{"compound": "tetragonal Mg₆LaSc", "space_group": "P4/mmm, tetragonal", "system": "neutral v_Mg (next to 2 La, 10 Mg and 2 Sc), 32-atom cell", "method": "r²SCAN", "density of states within about 0.4 eV of the Fermi level [states/eV per atom]": 0.582}
{"compound": "Sr2CaLaIr", "space_group": "P4/mmm", "method": "MS0", "density of states within about 0.4 eV of the Fermi level [states/eV per atom]": 0.744}